rev-vdW-DF2 run on monoclinic VO4 [C2/c, #15] finished: calculated smallest direct gap = 1.309 eV